When the reaction GeH2* → Ge* + H2(g) (elimination from an adsorbed fragment; the group's H leaves with one of its own H atoms) bridging neighbouring atoms of two dimers in one row (Si and Si) on otherwise H-covered Si(001) with a (2×1) reconstruction (slab model with a 2.36 nm² lateral cell) is calculated with transition-state theory on r²SCAN+rVV10 (remark: not checked against measurements), the log10 k (k in s⁻¹) at 400 °C is 2.0, the log10 k (k in s⁻¹) at 600 °C is 4.7, the log10 k (k in s⁻¹) at 800 °C is 6.5 and the log10 k (k in s⁻¹) at 1000 °C is 7.6.